Calculated properties

According to r2SCAN, tetragonal Al8 Cu4 Tm1 (No. 139) has an elastic stiffness C11 of 212 GPa, an elastic stiffness C12 of 71.9 GPa, an elastic stiffness C13 of 61.9 GPa, an elastic stiffness C33 of 223 GPa, an elastic stiffness C44 of 67.2 GPa and an elastic stiffness C66 of 82.6 GPa.

According to r2SCAN, tetragonal Ag3 Au1 Zn4 (No. 139) has an E_form of -0.09 eV atom⁻¹.

At the r2SCAN+rVV10 shifted to the HSE06 gap level, triclinic C16H12F3NO2 (No. 2) shows a refractive index in the long-wavelength limit of 1.77, a clamped-ion dielectric permittivity ε(∞) of 3.13, an optical constant n at 589 nm of 1.85, a long-wavelength birefringence of 0.157, a birefringence at a wavelength of 589 nm of 0.184 and a direct optical absorption onset E_onset at 1 μm⁻¹ of 2.45 eV.

According to r2SCAN, tetragonal Al3 Au4 Mg1 Sr2 (No. 115) has a spectral width of the hyperbolic regime of 0.00 eV and a mean ε2 over 800–2500 nm (interband only, no Drude term) of 42.